According to HSE06 on r2SCAN geometries, an In atom (bonded to 5 O; 3.55 Å from the defect) at interstitial H (charge -1; as H on metal; nearest metals In at 1.9 Å, In at 2.8 Å, In at 2.8 Å, In at 3.1 Å and In at 3.5 Å) in amorphous-phase In$_{2}$O$_{3}$ (remark: such values missed their lab check, which had only other elements; a learned potential made the glass; usually not the lowest form at this charge) has a C_Q (e²qQ/h) of ¹¹⁵In of 217 MHz.
At the r2SCAN level, an In atom (bonded to 5 O at 2.06 to 2.35 Å) in amorphous In-Zn oxide (In:Zn = 2:1) (defect-free, quenched sample 5) (remark: such values missed their lab check, which had only other elements; a learned potential made the glass) shows a C_Q (e²qQ/h) of ¹¹⁵In of -212 MHz and an EFG asymmetry parameter η of 0.32.
At the HSE06 on r2SCAN geometries level, an In atom (bonded to 5 O at 2.08 to 2.22 Å) (the higher in coupling of 2 such) in amorphous In-Zn-O with In:Zn = 5:1 (quenched, defect-free, sample ID 5) (remark: such values missed their lab check, which had only other elements; a learned potential made the glass) shows a C_Q (e²qQ/h) of ¹¹⁵In of 284 MHz.
At the HSE06 on r2SCAN geometries level, an In atom (bonded to 5 O and 1 H; to 5 O without the defect; 1.88 Å from the defect) at an O vacancy with one H 2.3 Å away (charge -1; as H on metal; the missing O was bonded to 2 In and 2 Ga; the metals nearest to the vacant site are In at 1.8 Å, Ga at 2.2 Å, In at 2.4 Å, Ga at 2.4 Å and In at 2.8 Å) in amorphous mixed oxide of indium, gallium and zinc in the atomic proportions 3:2:1 (remark: such values missed their lab check, which had only other elements; a learned potential made the glass; metals trap two of the electrons, and in HSE06 such forms are almost never as stable as charge +1) shows a C_Q (e²qQ/h) of ¹¹⁵In of 206 MHz.
At the LAK on r2SCAN geometries level, an In atom (bonded to 6 O; 3.17 Å from the defect) at interstitial H (charge -1; as H on metal; nearest metals In at 1.8 Å, Ga at 2.5 Å, Ga at 2.8 Å, Ga at 2.9 Å and Ga at 3.0 Å) in amorphous In-Ga-O with In:Ga = 2:1 (remark: such values missed their lab check, which had only other elements; a learned potential made the glass; usually not the lowest form at this charge; includes a lasting rearrangement of the glass) shows a C_Q (e²qQ/h) of ¹¹⁵In of 155 MHz.
According to r2SCAN, an In atom (bonded to 6 O at 2.11 to 2.31 Å) in amorphous mixed oxide of indium, gallium and zinc in the atomic proportions 2:1:3 (quenched, defect-free, sample ID 4) (remark: such values missed their lab check, which had only other elements; a learned potential made the glass) has a C_Q (e²qQ/h) of ¹¹⁵In of 210 MHz and an EFG asymmetry parameter η of 0.43.
At the HSE06 on r2SCAN geometries level, an In atom (bonded to 6 O at 2.11 to 2.35 Å) in amorphous mixed oxide of indium, gallium and zinc in the atomic proportions 3:1:1 (quenched, defect-free, sample ID 7) (remark: such values missed their lab check, which had only other elements; a learned potential made the glass) shows a C_Q (e²qQ/h) of ¹¹⁵In of -141 MHz.
According to LAK on r2SCAN geometries, an In atom (bonded to 5 O; 2.93 Å from the defect) at interstitial H (charge -1; as a hydroxyl; nearest metals Ga at 2.5 Å, In at 2.7 Å, In at 2.9 Å, In at 2.9 Å and In at 2.9 Å) in amorphous mixed oxide of indium, gallium and zinc in the atomic proportions 10:1:1 (remark: such values missed their lab check, which had only other elements; a learned potential made the glass; metals trap two of the electrons, and in HSE06 such forms are almost never as stable as charge +1) has a C_Q (e²qQ/h) of ¹¹⁵In of 321 MHz.